{"compound": "La4RhSn8", "space_group": "Pmm2", "method": "r2SCAN", "⟨q_Bader⟩(La) [e]": 1.42, "⟨q_Bader⟩(Rh) [e]": -1.12, "⟨q_Bader⟩(Sn) [e]": -0.57}
{"compound": "Mg5Zn3", "space_group": "I4/mcm", "method": "r2SCAN", "volume-normalised absorption cross-section of a small spherical particle in water over 400–700 nm [μm²/μm³]": 5.8, "volume-normalised absorption cross-section of a small spherical particle in water over 700–1350 nm [μm²/μm³]": 1.3}